compound  case  method  remark  energy of the transition state relative to the neutral passivated site alone and a hole at the valence edge of 4H-SiC [eV]  energy of the final state relative to the neutral passivated site alone and a hole at the valence edge of 4H-SiC [eV]
Si dangling bond bonded to two C atoms and one N atom near the interface between nitrided SiO2 and 4H-SiC(11-20)  0.6 Å into the 4H-SiC from interface 2, total charge +1, reaction: Si-H → bare Si + H in a nearby bond  r²SCAN  one path at one site in one model; an end point may not be fully relaxed; the same calculation in HSE06 missed its lab check  2.39  2.21